Task: estimate the r²SCAN result for filled skutterudite CeFe4As12.
Answer: closest Fe–As contact distance 2.34 Å and closest Ce–As contact distance 3.12 Å

Q: What does r2SCAN+rVV10 give for K3Mn2USe6 in C2/m?
A: The closest Mn–Se contact distance is 2.75 Å, the closest U–Se contact distance is 2.77 Å and the closest K–Se contact distance is 3.23 Å.

Q: What does r²SCAN give for CsAu5Ga9 in P63/mmc?
A: The closest Au–Ga contact distance is 2.55 Å, the shortest Ga–Ga bond length is 2.57 Å and the closest Cs–Au contact distance is 3.98 Å.

Q: What does r2SCAN+U give for Bi2FeGaO6 in P21/c?
A: The closest Ga–O contact distance is 1.99 Å, the closest Fe–O contact distance is 2.03 Å and the closest Bi–O contact distance is 2.29 Å.

Task: estimate the r²SCAN result for Mg5AuIn2 in Pbam.
Answer: closest Mg–Au contact distance 2.80 Å and closest Mg–In contact distance 2.98 Å

Task: estimate the r2SCAN+rVV10 result for SnCl4·8H2O in C2/c.
Answer: closest O–H contact distance 0.97 Å, closest Sn–O contact distance 2.11 Å, closest H–Cl contact distance 2.26 Å and closest Sn–Cl contact distance 2.41 Å

Q: What does r²SCAN give for Mn2Fe in P-62m?
A: The closest Mn–Fe contact distance is 2.56 Å, the shortest Fe–Fe bond length is 2.63 Å and the shortest Mn–Mn bond length is 2.63 Å.

Q: What does r²SCAN give for Ba2GaAl2 in C2/m?
A: The closest Ga–Al contact distance is 2.60 Å and the closest Ba–Al contact distance is 3.45 Å.

Task: estimate the r²SCAN result for ZrCo4Pt in F-43m.
Answer: shortest Co–Co bond length 2.39 Å, closest Co–Pt contact distance 2.82 Å and closest Zr–Co contact distance 2.82 Å

Task: estimate the r²SCAN result for YCo2Ge2 in I4/mmm.
Answer: closest Co–Ge contact distance 2.32 Å and closest Y–Ge contact distance 3.11 Å

Task: estimate the r²SCAN result for Nb2W3B2 in C2/m.
Answer: shortest B–B bond length 1.81 Å, closest W–B contact distance 2.31 Å and closest Nb–B contact distance 2.43 Å

Q: What does r2SCAN+U+rVV10 give for AgCu5Cl12 in P-1?
A: The closest Cu–Cl contact distance is 2.26 Å and the closest Ag–Cl contact distance is 2.45 Å.

Task: estimate the r2SCAN+rVV10 result for C18H14F4N2O2 in P-1.
Answer: closest H–O contact distance 1.03 Å, closest C–H contact distance 1.08 Å, closest C–N contact distance 1.34 Å, closest C–O contact distance 1.34 Å, closest C–F contact distance 1.35 Å and shortest C–C bond length 1.38 Å

Task: estimate the r²SCAN result for SrAg2F4 in C2/m.
Answer: closest Ag–F contact distance 2.23 Å and closest Sr–F contact distance 2.42 Å

Q: What does r²SCAN give for Ag4Au4Bi in I4/mmm?
A: The shortest Au–Au bond length is 2.85 Å, the shortest Ag–Ag bond length is 2.87 Å and the closest Au–Bi contact distance is 3.00 Å.

Q: What does r²SCAN give for BaC8 in P6/mmm?
A: The shortest C–C bond length is 1.43 Å and the closest Ba–C contact distance is 3.00 Å.